Calculated properties

Task: estimate the PBEsol on r2SCAN+rVV10 geometries result for KNbO3 perovskite ((001) thin film at a biaxial misfit strain of -1%, Cm symmetry, a ≤ b in pseudocubic notation) (remark: not checked against measurements; functionals give different space groups).
Answer: average Born effective charge of K along the a axis 1.15 e, mean potassium dynamical effective charge along the b axis 1.15 e, average c-axis Born charge of potassium 1.19 e, average Born effective charge of Nb along the a axis 8.65 e, mean niobium dynamical effective charge along the b axis 8.65 e and average c-axis Born charge of niobium 7.04 e

Task: estimate the binary-encounter-Bethe (BEB) theory on Hartree-Fock orbitals with an ωB97M-V threshold result for gaseous Si(nBu)F3 (name: butyltrifluorosilane) (remark: not checked against measurements).
Answer: total EI cross section (100 eV) 14.6 Å², total EI cross section (200 eV) 12.3 Å², total EI cross section (500 eV) 7.61 Å² and total EI cross section (1000 eV) 4.72 Å²